Computed values

According to a fit to the RPA's screening (on r²SCAN's bands), Zn5O4F2 (space group Cm) has a range-separation parameter of 1.34 Å⁻¹.
According to a fit to the RPA's screening (on r²SCAN's bands), W3TeS5 (space group P-62m) has a range-separation parameter of 1.35 Å⁻¹.
According to a fit to the RPA's screening (on r²SCAN's bands), Rb6Mg5Br2Cl14 (space group I4mm) has a range-separation parameter of 1.28 Å⁻¹.
According to a fit to the RPA's screening (on r²SCAN's bands), W12Po2Se11S11 (space group Cm) has a range-separation parameter of 1.33 Å⁻¹.
At the a fit to the RPA's screening (on r²SCAN's bands) level, CuAl3PN5 (space group P-421m) shows a range-separation parameter of 1.42 Å⁻¹.
At the a fit to the RPA's screening (on r²SCAN's bands) level, Li2SrSn2Te4 (space group R-3m) shows a range-separation parameter of 1.12 Å⁻¹.
According to a fit to the RPA's screening (on r²SCAN's bands), MgSO4 (space group Pnma) has a range-separation parameter of 1.45 Å⁻¹.
According to a fit to the RPA's screening (on r²SCAN's bands), Rb2HfGeO5 (space group Cmcm) has a range-separation parameter of 1.39 Å⁻¹.
According to a fit to the RPA's screening (on r²SCAN's bands), LaSi2N3Cl2 (space group R32) has a range-separation parameter of 1.29 Å⁻¹.
At the a fit to the RPA's screening (on r²SCAN's bands) level, LaSiTe3 (space group R-3) shows a range-separation parameter of 1.15 Å⁻¹.
At the a fit to the RPA's screening (on r²SCAN's bands) level, MgBeS2 (space group I-42d) shows a range-separation parameter of 1.26 Å⁻¹.
According to a fit to the RPA's screening (on r²SCAN's bands), ZnV2O6 (space group Cmce) has a range-separation parameter of 1.32 Å⁻¹.
At the a fit to the RPA's screening (on r²SCAN's bands) level, SnS (space group P213) shows a range-separation parameter of 1.20 Å⁻¹.
At the a fit to the RPA's screening (on r²SCAN's bands) level, Mg18GeSe6S13 (space group R-3) shows a range-separation parameter of 1.25 Å⁻¹.
At the a fit to the RPA's screening (on r²SCAN's bands) level, CaBAsO5 (space group P31) shows a range-separation parameter of 1.44 Å⁻¹.
At the a fit to the RPA's screening (on r²SCAN's bands) level, Bi2Ge3O9 (space group P63/m) shows a range-separation parameter of 1.30 Å⁻¹.